DFT results

formula, space group, case, method, result
wurtzite AlN, P63mc, point defect B_Al, PBE0, transition level ε(+/0) measured from the VBM 0.92 eV
Mg3Nb2O8, Cmce, W on Nb's site, DD-RSH-CAM, transition level ε(+/0) measured from the VBM 5.26 eV; transition level ε(+/0) measured down from the CBM 2.69 eV; transition level ε(0/−) measured from the VBM 6.56 eV; transition level ε(0/−) measured down from the CBM 1.39 eV; transition level ε(−/2−) measured from the VBM 6.95 eV; transition level ε(−/2−) measured down from the CBM 1.00 eV
beta-GeS2, P21/c, "point defect Co_Ge, 4e (0.33, 0.15, 0.72)", hybrid DFT (HSE06), transition level ε(+/0) measured from the VBM 0.04 eV; transition level ε(+/0) measured down from the CBM 3.43 eV; transition level ε(0/−) measured from the VBM 1.02 eV; transition level ε(0/−) measured down from the CBM 2.45 eV; transition level ε(−/2−) measured from the VBM 2.25 eV; transition level ε(−/2−) measured down from the CBM 1.22 eV
monoclinic Sr2Ge2Se5, P21/c, "point defect P_Se, 4e (0.1, 0.09, 0.94)", hybrid DFT (HSE06), transition level ε(+/−) measured from the VBM 1.08 eV; transition level ε(+/−) measured down from the CBM 1.07 eV